| Formula | Symmetry | Case | Method | Remark | Result |
|---|---|---|---|---|---|
| α-cristobalite SiO2(101) with 4.9 single silanols per nm² | - | C atom (in C12H15HfO; bonded to 3 H and C; one of 2 alike) of the adsorbed product of the step O-Hf(MeCp)2(OMe)* + H2O + H2O → O-Hf(MeCp)2(OH)* + MeOH + H2O (earlier: Hf(MeCp)2Me(OMe) binds at O-H and loses Me as CH4), coverage 0.61 per nm² | r2SCAN ΔSCF on r2SCAN+rVV10 geometries | not checked against measurements; the product may have lower forms | core-level C 1s binding-energy shift (relative to C bonded to 3 H and C in gaseous Hf(MeCp)2Me(OMe)) 0.25 eV; initial-state part of the C 1s shift (relative to C bonded to 3 H and C in gaseous Hf(MeCp)2Me(OMe)) 0.76 eV; final-state (screening) part of the C 1s shift (relative to C bonded to 3 H and C in gaseous Hf(MeCp)2Me(OMe)) -0.51 eV |
| hydroxylated m-HfO2(-111) with terminal and bridging OH coverages of 2.3 and 2.3 nm⁻² | - | C atom (bonded to 4 C) of intact adsorbed tBuCOOH, coverage 0.76 × 10¹⁴ cm⁻² | HSE06 ΔSCF on r2SCAN+rVV10 geometries | not checked against measurements; at best metastable, as a reacted form is lower | core-level C 1s binding-energy shift (relative to C bonded to 4 C in gaseous tBuCOOH) -0.56 eV |
| diamond cubic Si | Fd-3m | Bi on Si's site next to interstitial C, charge +1, atom: C with 3 Si at 1.74 to 1.81 Å, part of the defect | HSE06 ΔSCF on r2SCAN geometries | such values missed their lab check; one k-point can split like atoms by about 0.3 eV | core-level C 1s binding-energy shift (relative to C on Si's site at charge 0) -2.26 eV |
| O-precovered Ru(0001) (0.25 ML, hcp sites, 2×2) | - | C atom (in C4F5; bonded to 2 F and C, and to Ru of the surface) of reacted hexafluorobutadiene (split into F (on Ru) and C4F5 (on O and Ru)), coverage 0.99 × 10¹⁴ cm⁻² | r2SCAN ΔSCF on r2SCAN+rVV10 geometries | not checked against measurements; other products may be lower | core-level C 1s binding-energy shift (relative to C bonded to 2 F and C in gaseous C4F6, after adding the adsorbate-free surface's work function) -3.78 eV; initial-state part of the C 1s shift (relative to C bonded to 2 F and C in gaseous C4F6, after adding the adsorbate-free surface's work function) -0.80 eV; final-state (screening) part of the C 1s shift (relative to C bonded to 2 F and C in gaseous C4F6, after adding the adsorbate-free surface's work function) -2.98 eV |
| O-covered Mo(110) (0.50 ML, threefold sites, 2×1) | - | C atom (bonded to 3 H and C; one of 2 alike) of intact adsorbed ZnEt2, coverage 0.89 × 10¹⁴ cm⁻² | PBEsol ΔSCF on r2SCAN+rVV10 geometries | not checked against measurements; at best metastable, as a reacted form is lower | core-level C 1s binding-energy shift (relative to C bonded to 3 H and C in gaseous ZnEt2, after adding the adsorbate-free surface's work function) -1.41 eV |
| clean TiN(100) surface | - | C atom (in C5H2F5O2; bonded to 2 C and O; one of 2 alike) of reacted hexafluoroacetylacetone (enol) (split into C5H2F5O2 (on Ti) and F (on Ti)), coverage 0.86 × 10¹⁴ cm⁻² | RPBE ΔSCF on r2SCAN+rVV10 geometries | not checked against measurements; other products may be lower | core-level C 1s binding-energy shift (relative to C bonded to O and 2 C in gaseous Hhfac, 1.31, 1.36 and 1.52 Å from its heavy neighbours, after adding the adsorbate-free surface's work function) -4.51 eV |
| (111) surface of iridium with 25% of its fcc hollows occupied by oxygen in a 2×2 superstructure | - | C atom (in C5H5; bonded to H and 2 C, and to Ir of the surface; one of 5 alike) of the adsorbed product of the step RuCp2 → Ru(C5H5)* + C5H5*, coverage 0.98 × 10¹⁴ cm⁻² | r2SCAN ΔSCF on r2SCAN+rVV10 geometries | not checked against measurements; the product may have lower forms | core-level C 1s binding-energy shift (relative to C bonded to H, 2 C and Ru in gaseous RuCp2, after adding the adsorbate-free surface's work function) -0.29 eV; initial-state part of the C 1s shift (relative to C bonded to H, 2 C and Ru in gaseous RuCp2, after adding the adsorbate-free surface's work function) 2.18 eV; final-state (screening) part of the C 1s shift (relative to C bonded to H, 2 C and Ru in gaseous RuCp2, after adding the adsorbate-free surface's work function) -2.47 eV |
| pristine W(110) | - | C atom (bonded to 2 H and C, and to 3 W of the surface) of intact adsorbed (2,4-dimethylpentadienyl)(ethylcyclopentadienyl)ruthenium, coverage 0.88 × 10¹⁴ cm⁻² | PBEsol ΔSCF on r2SCAN+rVV10 geometries | not checked against measurements; partly dissociated, with a bond stretched by over 18% | core-level C 1s binding-energy shift (relative to C bonded to 2 H, C and Ru in gaseous Ru(EtCp)(dmpd), after adding the adsorbate-free surface's work function) 0.61 eV |
| Si3N4(0001) (β phase, NH2: 6.0 nm⁻², NH: 6.0 nm⁻²) | - | C atom (in C10H14IrO4; bonded to 3 H and C; one of 4 alike) of the adsorbed product of the step N-H* + Ir(acac)3 → N-Ir(acac)2* + Hacac, coverage 0.67 × 10¹⁴ cm⁻² | HSE06 ΔSCF on r2SCAN+rVV10 geometries | not checked against measurements; the product may have lower forms | core-level C 1s binding-energy shift (relative to C bonded to 3 H and C in gaseous Ir(acac)3) -0.41 eV |
| a-Al2O3 with OH coverage of 7.2 nm⁻² | - | C atom (in CO2; bonded to 2 O, and to O of the surface) of reacted CO2 (turned into CHO3 (with OH from the slab, on Al)), coverage 0.90 × 10¹⁴ cm⁻² | HSE06 ΔSCF on r2SCAN+rVV10 geometries | not checked against measurements; one small patch, and a learned potential made the glass; the surface is metastable, as it has a lower form; other products may be lower; less sure, as electrons probably drifted into a level that the hole pulls down | core-level C 1s binding-energy shift (relative to C bonded to 2 O in gaseous CO2) -2.13 eV |